| Compound | Space group | System | Method | Remark | Result |
|---|---|---|---|---|---|
| Al₄Ag₅ | I4/mmm, No. 139 | neutral vacant aluminum site, supercell of 27 atoms | HSE06 | - | density of states within about 0.4 eV of the Fermi level 0.270 states/eV per atom |
| K2NiF4-type Ca₂SiO₄ | I4/mmm, No. 139 | antimony incorporated on the silicon sublattice, 1 out of 5 | AM05 | - | net spin moment of the cell 0.969 μB; largest spin moment on one atom 0.288 μB |
| ZnCd₇SeTe₇ | R3m, No. 160 | neutral tellurium-on-cadmium antisite defect (site 3 of 7), pure-element reservoirs, 48-atom supercell | r2SCAN+SOC | doubtful: it includes the strain energy of another functional's geometry | formation energy 2.5 eV |
| HgCu₂GeS₃Se (010) surface | Cm, No. 8 | 11.7 Å thick | PBEsol | - | ionization potential 5.5 eV |